Si(100)-(2×1), with one H on each dimer atom, reaction Si-H* + HfCl4 → Si-Cl* + HfHCl3 (ligand's swap with surface hydrogen), 1.18 nm² cell
functional: transition-state theory on ωB97M-V//r2SCAN+rVV10
remark: not checked against measurements; the products lie above the transition state
log10 of the rate of crossing the barrier in s⁻¹ (from the gas at 1 Torr, per free site, 100 °C): -9.3
log10 of the rate of crossing the barrier in s⁻¹ (from the gas at 1 Torr, per free site, 200 °C): -7.2
log10 of the rate of crossing the barrier in s⁻¹ (from the gas at 1 Torr, per free site, 300 °C): -5.8
log10 of the rate of crossing the barrier in s⁻¹ (from the gas at 1 Torr, per free site, 400 °C): -4.8
log10 of the rate constant of crossing the barrier in s⁻¹ (from the adsorbed state, 100 °C): -4.3
log10 of the rate constant of crossing the barrier in s⁻¹ (from the adsorbed state, 200 °C): -0.9